DFT results

Q: What does r2SCAN+U give for Fe$_{3}$Na$_{5}$O$_{8}$ [P2/m]?
A: The density is 3.98 g/cm³ and the states at Fermi level is 0.19 per eV per atom.

Q: What does r2SCAN+U give for TcNiLa$_{2}$O$_{6}$ [P2$_{1}$/c]?
A: The density is 7.06 g/cm³ and the energy above competing phases is -24 meV/atom.

Task: estimate the GGA-PBE result for Fe$_{2}$NdSiC [Cmcm].
Answer: shear modulus 58 GPa and Young's modulus 153 GPa

Task: estimate the r²SCAN result for PdMg$_{2}$O$_{4}$ [Imma].
Answer: volume 10.9 Å³ per atom